Compound  Space group  Case  Functional  Quadrupole coupling eQVzz/h of ¹¹⁵In [MHz]  Net spin on the atom (in its Voronoi cell) [electrons]
bixbyite In2O3  Ia-3  Ti on In's site next to interstitial O, charge +2, spin 1/2, on the In site with 6 O at a mean 2.19 Å, about C1 symmetry, nucleus: In with 6 O at 2.09 to 2.27 Å, 2.27 Å from the atom with the most spin  DD-PBE0 on HSE06 geometries  252  -0.002